Simulation summary

formula, case, functional, remark, result
an O vacancy near the interface of SiO2 on Si0.5Ge0.5(001) strained to Si, "0.7 Å into the amorphous SiO2 from interface 2, at a site bonded to 2 Si", HISS, one site in one model; includes a wider rearrangement of the stack; the carrier is trapped on other atoms nearby; not converged with the cell's size; the same calculation in HSE06 missed its lab check, effective correlation energy U (charge -1) -1.31 eV
structural model 4 of the Si(001)/SiO2 interface, "Si dangling bond (backed by three Si, a centre of the Pb family) near the interface, 1.3 Å from interface 1 on the Si side", HSE, one site in one model; this method failed its lab check, effective correlation energy U (charge 0) 1.15 eV